Pt [Fm-3m], substrate-free layer, 0.45 nm thick, parallel to the (111) plane, 2 atomic layers, 300 K, current along [10-1] by RPBE on rescaled PBEsol geometries (remark: not checked against measurements) → ballistic conductance per width G/W at -0.2 eV relative to the Fermi level 11.3 G₀/nm, ballistic conductance per width G/W at -0.1 eV relative to the Fermi level 12.0 G₀/nm, ballistic conductance per width G/W at +0.1 eV relative to the Fermi level 11.2 G₀/nm, ballistic conductance per width G/W at +0.2 eV relative to the Fermi level 8.95 G₀/nm
AlCo [Pm-3m], substrate-free layer, 2.96 nm thick, parallel to the (100) plane, 21 atomic layers, both faces Al-terminated, 300 K, current along [010] by PBEsol (remark: not checked against measurements) → ballistic conductance per width G/W at -0.2 eV relative to the Fermi level 16.3 G₀/nm, ballistic conductance per width G/W at -0.1 eV relative to the Fermi level 18.0 G₀/nm, ballistic conductance per width G/W at +0.1 eV relative to the Fermi level 24.5 G₀/nm, ballistic conductance per width G/W at +0.2 eV relative to the Fermi level 32.6 G₀/nm
CoSi2 [Fm-3m], substrate-free layer, 1.24 nm thick, parallel to the (100) plane, 9 atomic layers, both faces Si-terminated, with 7.1 Cl atoms/nm² adsorbed in an ordered layer on the top face, 300 K, current along [011] by RPBE on rescaled r2SCAN geometries (remark: not checked against measurements) → ballistic conductance per width G/W at -0.2 eV relative to the Fermi level 12.9 G₀/nm, ballistic conductance per width G/W at -0.1 eV relative to the Fermi level 12.5 G₀/nm, ballistic conductance per width G/W at +0.1 eV relative to the Fermi level 11.8 G₀/nm, ballistic conductance per width G/W at +0.2 eV relative to the Fermi level 10.9 G₀/nm
AlNi [Pm-3m], substrate-free layer, 1.82 nm thick, parallel to the (110) plane, 9 atomic layers, 300 K, current along [1-10] by PBEsol on rescaled r2SCAN geometries (remark: not checked against measurements) → ballistic conductance per unit width 21.3 G₀/nm, Sharvin conductance per unit area 0.905 ×10¹⁵ S/m², bulk-normalized ballistic conductance per area 0.877, conductivity relative to bulk at the same constant relaxation time 0.781
Os [P6_3/mmc], substrate-free layer, 0.86 nm thick, parallel to the (0001) plane, 4 atomic layers, 300 K, current along [11-20] by RPBE on rescaled r2SCAN geometries (remark: not checked against measurements) → ballistic conductance per unit width 16.2 G₀/nm, Sharvin conductance per unit area 1.44 ×10¹⁵ S/m², bulk-normalized ballistic conductance per area 1.24, conductivity relative to bulk at the same constant relaxation time 1.09
Cu [Fm-3m], substrate-free layer, 1.77 nm thick, parallel to the (110) plane, 14 atomic layers, 300 K, current along [001] by PBEsol on rescaled r2SCAN geometries (remark: not checked against measurements) → ballistic conductance per unit width 22.2 G₀/nm, Sharvin conductance per unit area 0.974 ×10¹⁵ S/m², bulk-normalized ballistic conductance per area 0.871, conductivity relative to bulk at the same constant relaxation time 0.785
TiSi2 [Fddd], substrate-free layer, 1.85 nm thick, parallel to the (010) plane, with a the shortest axis and c the longest, 27 atomic layers, both faces Si-terminated and cut 0.72 Å above the next Ti layer, 300 K, current along [100] by r²SCAN (remark: not checked against measurements) → ballistic conductance per width G/W at -0.2 eV relative to the Fermi level 14.8 G₀/nm, ballistic conductance per width G/W at -0.1 eV relative to the Fermi level 14.0 G₀/nm, ballistic conductance per width G/W at +0.1 eV relative to the Fermi level 11.6 G₀/nm, ballistic conductance per width G/W at +0.2 eV relative to the Fermi level 10.8 G₀/nm
Ru [P6_3/mmc], substrate-free layer, 1.35 nm thick, parallel to the (11-20) plane, 10 atomic layers, 300 K, current along [1-100] by RPBE on rescaled r2SCAN geometries (remark: not checked against measurements; functionals differ widely on its moments) → ballistic conductance per width G/W at -0.2 eV relative to the Fermi level 11.4 G₀/nm, ballistic conductance per width G/W at -0.1 eV relative to the Fermi level 12.9 G₀/nm, ballistic conductance per width G/W at +0.1 eV relative to the Fermi level 14.9 G₀/nm, ballistic conductance per width G/W at +0.2 eV relative to the Fermi level 14.8 G₀/nm